Computed values

At the HSE06 level, a bismuth dopant on a tin site in a sheet of TiNiSnS3 (sublattice concentration 1/6) shows a density of states within about 0.4 eV of the Fermi energy of 0.124 states/eV per atom.
According to PBEsol, a carbon dopant on a nitrogen site (site 1 of 7) in Hf3Ti4N7 [I4mm, No. 107] (14.3% C-doped) has a density of states within about 0.4 eV of the Fermi energy of 0.344 states/eV per atom.
According to r²SCAN, the RhAg8 (001) surface [I4/mmm, No. 139] (film 8.1 angstroms in thickness) has a computed energy band gap of 0.0 eV.
According to HISS, a 2D sheet of Ta2WMoO11 [R3m, No. 160] (1-layer) has a computed energy band gap of 5.0 eV.
According to r²SCAN, a carbon dopant on a silicon site (site 7 of 7) in Sn3Ge2Si7 [P3m1, No. 156] (sublattice concentration 1/21) has a computed largest spacing between adjacent energy levels near the Fermi level of 0.378 eV and a computed occupied-unoccupied gap of 0.378 eV.
According to N12, TiVInC [P63mc, No. 186] has a density of states within about 0.2 eV of the Fermi energy of 0.625 states/eV per atom.
At the r2SCAN+D3(BJ) level, the HfMoGe (001) surface [Pnma, No. 62] (film 12.4 angstroms in thickness) shows a computed energy band gap of 0.0 eV.
According to PET-MAD-S 1.6 (machine-learned potential), a neutral tungsten-site vacancy (site 2 of 2) in TiW2NbO8 [Pmmm, No. 47] (36-atom supercell, elemental reference states) has an E_form of -0.7 eV.